Formula; Theory; Remark; Result
CuCl (110)/Ga2AsP (100) [zincblende (110)] interface, lattice match 3; r2SCAN+rVV10; -; "work of separation 0.82 J/m²; shortest interatomic distance across the interface 2.17 angstrom; potential step due to the interface dipole 0.24 eV"
MgF2 (110)/NbFeSb (110) interface; r2SCAN+rVV10; -; "work of separation 0.53 J/m²; shortest interatomic distance across the interface 2.28 angstrom; interfacial dipole shift 0.62 eV"
SrBi2O4 (100)/TiO2 (101) (I41/amd) interface; r2SCAN+rVV10; -; "work of separation 0.57 J/m²; shortest interatomic distance across the interface 1.87 angstrom; interfacial dipole shift -2.23 eV"
HfN (100)/NbB (010) interface; r2SCAN+rVV10; -; "work of separation 5.74 J/m²; shortest interatomic distance across the interface 2.21 angstrom; junction contact potential -1.87 eV"
Si2N2O (110)/rhombohedral Ga2O3 (01-12) interface; r2SCAN+rVV10; -; "work of separation 3.00 J/m²; shortest interatomic distance across the interface 1.67 angstrom; interfacial dipole shift 0.82 eV"
PtSi (011)/Ti3Se4 (11-20) interface; r2SCAN+rVV10; -; "work of separation 0.86 J/m²; shortest interatomic distance across the interface 2.43 angstrom; junction contact potential 0.55 eV"
K (110)/B-terminated W2B (001) (CuAl2 structure) interface; r2SCAN+rVV10; -; "work of separation 1.15 J/m²; metal–substrate work of adhesion Wa (not exceeding 2σ_metal) 0.26 J/m²; Young contact angle θY 0 °; interfacial distance 2.30 angstrom"
two-layer LaSe3 slab; r2SCAN+rVV10; this method failed a lab check: work of separation; work of separation 0.346 J/m²